Calculated properties

Crystal	Symmetry	Case	Functional	Remark	Surface formation energy [J/m2]
Ga₂PtZr (001) surface	Pnma	slab thickness = 19.7 Å	PBEsol	-	2.01
Mg2ZnSi	Amm2	(010) surface, 9.7 Å film	WC	doubtful: it includes the strain energy of another functional's geometry	1.07
CdHgZn3Se5	Imm2	(100) surface, 4.1 Å film	PBEsol	-	0.28
BaSrPtGe	R3m	(11-20) surface, 4.4 Å film	PBEsol	-	0.62